DFT results

Calculations on the band of the O-H stretch of OH bonded to Hf and Si (one mode per cell) at the reacting site before the step Hf-O-H* + Ti(OMe)4 → Hf-O-Ti(OMe)3* + MeOH (earlier: HfCl4 binds at O-H and loses Cl as HCl, then H2O replaces the grafted group's Cl with OH, releasing HCl (three times)) on α-cristobalite SiO2(101) slab bearing 4.9 single silanols (≡Si-OH) per square nanometer of surface (simulation cell of 1.6 nm²) with PBEsol (remark: not checked against measurements) yield an infrared intensity per cell for polarization perpendicular to the surface of 23 km/mol.
With r2SCAN+rVV10, we obtain for the band of the O-H stretch of hydrogen-bonded OH bonded to Ga and In (one mode per cell) at the reacting site after the step O-AlCl2* + H2O → O-AlCl(OH)* + HCl (earlier: AlCl3 monomer binds at O-H and loses Cl as HCl) on a-InGaZnO4 with 6.9 surface OH sites per nm² (simulation cell of 1.2 nm²) (remark: not checked against measurements; one small patch, and a learned potential made the glass; noisy force constants; the product may have lower forms) an infrared intensity per cell for polarization perpendicular to the surface of 14 km/mol.
Calculations on the band of the antisymmetric stretch of H bonded to Ge and Si (one mode per cell) at the reacting site after the step Ge2H6(g) → Ge2H5* + H* (at neighbouring atoms of two dimers in one row (bare Si and bare Ge)) on clean, 2×1-reconstructed (001) face of silicon (simulation cell of 2.4 nm²) with PBEsol (remark: not checked against measurements; the product may have lower forms) yield an infrared intensity per cell for polarization perpendicular to the surface of 150 km/mol.
With PBEsol, we obtain for the band of the Ge-H stretch of GeH bonded to three Ge (one mode per cell) at the reacting site after the step SiH4(g) → SiH3* + H* (at the two atoms of one dimer (bare Ge and bare Ge)) on otherwise Cl-covered Ge(001)-2×1 (2.6 nm² cell) (remark: not checked against measurements; the product may have lower forms; rough, from few k-points) an infrared band strength per cell, summed over the two in-plane axes of 19 km/mol.
Calculations on the band of the rock of NH2 bonded to Si (6 modes per cell) at the reacting site before the step N-H* + HfCl4 → N-HfCl3* + HCl on β-Si3N4(10-10) with 4.5 NH2/nm² and 4.5 NH/nm² (simulation cell of 1.3 nm²) with PBEsol (remark: not checked against measurements) yield an infrared intensity per cell for polarization perpendicular to the surface of 0.3 km/mol.
With PBEsol, we obtain for the band of the O-H stretch of OH bonded to Al (the lower in wavenumber of 2 such; one mode per cell) at the reacting site before the step O-H* + HfCl4 → O-HfCl3* + HCl on a-Al2O3 with 7.2 surface OH sites per nm² (simulation cell of 1.1 nm²) (remark: not checked against measurements; one small patch, and a learned potential made the glass; other bonds also changed, which the equation doesn't show) an infrared intensity per cell for polarization perpendicular to the surface of 27 km/mol.
With rev-vdW-DF2, we obtain for the band of the rock of CH3 bonded to Ga and Mo (the higher in wavenumber of 2 such; one mode per cell) at the reacting site after the step GaMe3 → GaMe2* + Me* on bare Mo(110) (1.1 nm² cell) (remark: not checked against measurements; the product may have lower forms) an infrared intensity per cell for polarization perpendicular to the surface of 0.0 km/mol.
With PBEsol, we obtain for the band of the C-H stretch of CH bonded to two C and O (one mode per cell) at the reacting site after the step AlMe2(OiPr) → AlMe(OiPr)* + Me* on bare Ru(0001) (1.0 nm² cell) (remark: not checked against measurements; the product may have lower forms) an infrared intensity per cell for polarization perpendicular to the surface of 3.1 km/mol.